Calculated properties

Compound; Symmetry; measured; Method; Result
Ca2V2O7; P-1, triclinic; -; HSE; volume 13 Å³ per atom
Sc3CoSi2 (201); Pnma, orthorhombic; -; r²SCAN; vacuum work function 3.8 eV
Na2Nb4O11; R-3c, rhombohedral; -; HSE06, on the structure from r²SCANh, of the electrons alone, at long wavelengths; "HSE06 refractive index 2.249; birefringence Δn calculated with HSE06 0.079"
epsilon-Au3In (001); -; -; GGA-PBEsol; vacuum work function 4.9 eV
Ti11O14; C2/m; -; r²SCAN; calculated energy gap 0.0 eV
CsPO2N2H4; P43212; -; r²SCAN; volume 12 Å³ per atom
ScTe; P63/mmc, hexagonal; ScTe (hexagonal, P63/mmc): density 5.65 g/cm³ (298 K); GGA-PBEsol; "theoretical density 5.88 g/cm³; formation energy with respect to competing phases 9 meV/atom; total density of states (TDOS) at EF 0.52 per eV per atom"
Cd3Te2Se; Cc, monoclinic; -; Boltzmann equation in r²SCAN+rVV10; "wave-like tunneling fraction of the lattice thermal conductivity at 300 K from the Boltzmann transport equation with r2SCAN 4.47 %; ratio of κL in the most conductive direction to that in the least conductive at 300 K (Boltzmann transport, r²SCAN) 1.14; lattice thermal conductivity along the least conductive direction at 300 K (BTE, r2SCAN) 3.19 W m⁻¹ K⁻¹; mean phonon Γ/ω at 300 K (r2SCAN BTE) 3.48 %; r2SCAN BTE lattice thermal conductivity at 300 K, averaged over x, y and z 3.45 W m⁻¹ K⁻¹"